Simulation summary

Q: What does GGA-PBEsol give for Ge2CO6 [C222] (on the lattice of Si2CO6)?
A: The CBM effective mass is 0.52 m0.

Q: What does GGA-PBEsol give for BaFe2HfO6 [#146] (ε_biax = -3.6% in the (0001) plane, all other strains zero) (remark: doubtful)?
A: The CBM effective mass is 5.00 m0.

Task: estimate the r²SCAN result for Y2O3 [P21/m] (+0.75% biaxial strain in the (010) plane).
Answer: CBM effective mass 0.98 m0

Q: What does GGA-PBE give for GeSi2O6 [C222]?
A: The CBM effective mass is 0.54 m0.

Task: estimate the rVV10 result for Hf3ZrS8 [P-3m1] (on the lattice of Hf3TiS8).
Answer: CBM effective mass 0.62 m0

Task: estimate the r2SCAN+D3(BJ)-ATM result for B6N5P [#8] (-1% biaxial strain parallel to (010)).
Answer: CBM effective mass 0.43 m0

Task: estimate the LDA result for Cu3NbSe3S [#160].
Answer: CBM effective mass 1.03 m0

Task: estimate the optB88-vdW result for SrZrO3 [#221] (same cell size and shape as SrTiO3).
Answer: CBM effective mass 0.43 m0

Task: estimate the LAK result for InAlO3 [R3c].
Answer: CBM effective mass 0.31 m0

Q: What does LAK give for InAl5P6 [#8] (remark: doubtful)?
A: The CBM effective mass is 0.36 m0.

Q: What does GGA-PBEsol give for Pb2CuTeO6 [#87] (remark: doubtful: the gap is so narrow that the bands may be inverted)?
A: The CBM effective mass is 1.80 m0.

Q: What does PBEsol+SOC give for Ga5AlP4As2 [#8] (remark: doubtful)?
A: The CBM effective mass is 0.33 m0.

Task: estimate the GGA-PBE result for a sheet of GaS.
Answer: CBM effective mass 0.22 m0

Q: What does vdW-DF-cx give for AlB2N3 [#42]?
A: The CBM effective mass is 0.59 m0.

Task: estimate the GGA-PBE result for Ta2O5 [Pmmn] (-1.5% uniaxial strain along [001], other dimensions held).
Answer: CBM effective mass 0.42 m0

Q: What does r2SCAN+rVV10 give for Hg2SO4 [#13] (-3% biaxial strain parallel to (001))?
A: The CBM effective mass is 0.40 m0.

Q: What does LDA give for Pb2ZrHfO6 [#99]?
A: The CBM effective mass is 0.33 m0.

Task: estimate the LAK result for La2LuAl3O9 [#65] (at 6 gigapascals).
Answer: CBM effective mass 0.52 m0

Q: What does PW91 give for Cd2Zn6S7Se [#156]?
A: The CBM effective mass is 0.16 m0.

Task: estimate the GGA-PBE result for La4N3F3 [#10] (-1.5% biaxial strain parallel to (001)).
Answer: CBM effective mass 0.64 m0

Q: What does GGA-PBEsol give for ordered SnS1.25Se0.75 [#8] (ε_biax = -2.4% in the (001) plane, all other strains zero) (remark: doubtful: the gap is so narrow that the bands may be inverted)?
A: The CBM effective mass is 0.28 m0.

Task: estimate the GGA-PBE result for MgZn2O3 [#44] (at 5 gigapascals).
Answer: CBM effective mass 0.24 m0

Task: estimate the WC result for an atomically thin sheet of PbBi2Se4.
Answer: CBM effective mass 0.11 m0

Task: estimate the vdW-DF-cx result for Ga5AlAs6 [Cm] (+1% biaxial strain in the (001) plane).
Answer: CBM effective mass 0.04 m0